DFT results

tetragonal Ca4SnTe5 (space group I4/mmm, #139), external pressure of 4.5 GPa by PBEsol -> hole effective mass mh* harmonically averaged over directions 0.069 m0
tetragonal SnGe2SiS8 (space group P-4, #81) by PBEsol (remark: doubtful) -> hole effective mass mh* harmonically averaged over directions 0.617 m0
orthorhombic C4H16Cl6N2Pt (space group Immm, #71) by rVV10 (remark: doubtful) -> hole effective mass mh* harmonically averaged over directions 4.736 m0
triclinic Pb4H6Cl10Si4 (space group P-1, #2), external pressure of 4.5 GPa by LDA -> hole effective mass mh* harmonically averaged over directions 0.636 m0
trirutile zinc tantalate by BEEF-vdW -> hole effective mass mh* harmonically averaged over directions 2.069 m0
tetragonal digallium pentatelluride (Ga2Te5) (space group I4/m, #87), uniaxial [100] strain of +2% by mBJ (remark: doubtful) -> hole effective mass mh* harmonically averaged over directions 0.514 m0
monoclinic LiGe2P3 (space group Cc, #9) by HSE06 -> hole effective mass mh* harmonically averaged over directions 0.293 m0
InGaAl5P7 (space group R3m), +1% biaxial strain in the (0001) plane by r2SCAN+rVV10 -> hole effective mass mh* harmonically averaged over directions 0.406 m0
CuCdHgGaTe4 (space group I-4) by r2SCAN (remark: doubtful) -> hole effective mass mh* harmonically averaged over directions 0.112 m0
tetragonal Cs2TlCl5 (space group I4mm, #107), uniaxial [110] strain of +0.75% by r2SCAN -> hole effective mass mh* harmonically averaged over directions 2.289 m0, strain energy per atom 0.005 meV/atom, uniaxial stress (+ tensile, − compressive) 0.076 GPa
cubic BeZn3Se4 (space group P-43m, #215), +3% [001] uniaxial strain, lateral dimensions fixed by r2SCAN -> hole effective mass mh* harmonically averaged over directions 0.355 m0, strain energy per atom 5.775 meV/atom, uniaxial stress (+ tensile, − compressive) 2.866 GPa
Al2Se5 (space group C2/m), at 4.5 GPa by r2SCAN+rVV10 (remark: doubtful) -> hole effective mass mh* harmonically averaged over directions 0.803 m0